- a-Ga-In-Zn-O (cation ratio Ga:In:Zn = 47:31:22): r2SCAN (remark: a learned potential made the glass) ε(0) 13.115
- a-AlHfNbOx (Al:Hf:Nb = 58:21:21): r2SCAN (remark: a learned potential made the glass) ε(0) 13.572
- a-Ge–Te–Se (34 at.% Ge, 39 at.% Te and 27 at.% Se): r2SCAN (remark: a learned potential made the glass) ε(0) 19.468
- a-Ge–Te–Se (39 at.% Ge, 21 at.% Te and 40 at.% Se): r2SCAN (remark: a learned potential made the glass) ε(0) 14.859
- a-SnGaGeOx (Sn:Ga:Ge = 57:34:9): r2SCAN (remark: a learned potential made the glass) ε(0) 14.084
- a-HfAlLaOx (Hf:Al:La = 66:20:14): r2SCAN (remark: a learned potential made the glass) ε(0) 19.574
- a-In-Sn-O (cation ratio In:Sn = 63:37): r2SCAN (remark: a learned potential made the glass) ε(0) 16.160
- amorphous silicon lanthanum zirconium oxide (La/(Si+La+Zr) = 0.07, Zr/(Si+La+Zr) = 0.05): r2SCAN (remark: a learned potential made the glass) ε(0) 5.191
- a-SiLaMgOx (Si:La:Mg = 54:39:7): r2SCAN (remark: a learned potential made the glass) ε(0) 13.133
- a-ZrTiTaAlOx (Zr:Ti:Ta:Al = 56:19:15:10): r2SCAN (remark: a learned potential made the glass) ε(0) 21.401
- a-TaZnSiOx (Ta:Zn:Si = 67:27:6): r2SCAN (remark: a learned potential made the glass) ε(0) 16.184
- a-TaWGeOx (Ta:W:Ge = 55:34:11): r2SCAN (remark: a learned potential made the glass) ε(0) 11.450
- amorphous aluminum tantalum oxide (Ta/(Al+Ta) = 0.24): r2SCAN (remark: a learned potential made the glass) ε(0) 10.764
- a-Ge–Te (24 at.% Ge and 76 at.% Te): r2SCAN (remark: a learned potential made the glass) ε(0) 26.520
- a-HfLaOx (Hf:La = 59:41): r2SCAN (remark: a learned potential made the glass) ε(0) 21.739
- a-AlHfOx (Al:Hf = 59:41): r2SCAN (remark: a learned potential made the glass) ε(0) 12.852
- a-Hf-Y-O-N (cation ratio Hf:Y = 74:26, N/(N+O) = 0.16): r2SCAN (remark: a learned potential made the glass) ε(0) 20.663
- amorphous Hf40Zr36Al24 oxide: r2SCAN (remark: a learned potential made the glass) ε(0) 19.605
- a-AlTiBaOx (Al:Ti:Ba = 52:39:9): r2SCAN (remark: a learned potential made the glass) ε(0) 14.432
- a-Ge–Sb–Te (32 at.% Ge, 5 at.% Sb and 63 at.% Te): r2SCAN (remark: a learned potential made the glass) ε(0) 30.819
- amorphous Sn60In26Ga14 oxide: r2SCAN (remark: a learned potential made the glass) ε(0) 15.286
- a-Sn-Zn-In-O (cation ratio Sn:Zn:In = 65:19:16): r2SCAN (remark: a learned potential made the glass) ε(0) 13.988
- amorphous Sn66In34 oxide: r2SCAN (remark: a learned potential made the glass) ε(0) 15.632
- a-ZnInGaSnOx (Zn:In:Ga:Sn = 62:20:13:5): r2SCAN (remark: a learned potential made the glass) ε(0) 14.645
- a-NbTaWTiOx (Nb:Ta:W:Ti = 44:21:18:17): r2SCAN (remark: a learned potential made the glass) ε(0) 20.564
- a-La-Al-Hf-O-N (cation ratio La:Al:Hf = 56:27:17, N/(N+O) = 0.23): r2SCAN (remark: a learned potential made the glass) ε(0) 21.536
- amorphous Ge29As26Se30Te15: r2SCAN (remark: a learned potential made the glass) ε(0) 15.523
- a-TiHfSiTaOx (Ti:Hf:Si:Ta = 38:31:25:6): r2SCAN (remark: a learned potential made the glass) ε(0) 16.859
- amorphous Si30Ge29Se22S19: r2SCAN (remark: a learned potential made the glass) ε(0) 12.060
- a-AlHfScSiOx (Al:Hf:Sc:Si = 32:24:22:22): r2SCAN (remark: a learned potential made the glass) ε(0) 11.085
- amorphous Hf79Al13Zr8 oxynitride with 29% N: r2SCAN (remark: a learned potential made the glass) ε(0) 22.385
- a-SnGaWOx (Sn:Ga:W = 51:35:14): r2SCAN (remark: a learned potential made the glass) ε(0) 13.391